Computed values

Within PET-MAD-S 1.6 (machine-learned potential), Al4PSbAs2 (Cm) is found to have a shear modulus (Hill average) of 37.41 GPa, a Young's modulus (Hill average) of 94.08 GPa, a highest zone-centre vibration of the computed cell of 404.8 cm⁻¹, an energy of mixing from Al4PAs3 and Al4PSb3 in the Cm structure of 23.40 meV/atom, a Poisson's ratio (Hill average) of 0.258 and a Vickers hardness (empirical estimate) of 5.649 GPa.